Calculated properties

When zirconium-site barium in monoclinic ZrO2 (charge -1, spin 1/2, about C1 symmetry, nucleus: Zr with 7 O at 2.05 to 2.23 Å, 2.19 Å from the atom with the most spin) is calculated with r2SCAN on HSE06 geometries (remark: this charge is never the stable one; the isotropic part is numerically unsure by about 3 MHz; the isotropic part lacks core polarization; in a test radical the isotropic part was over 25% off the all-electron value), the isotropic ⁹¹Zr hyperfine coupling a is 5.49 MHz.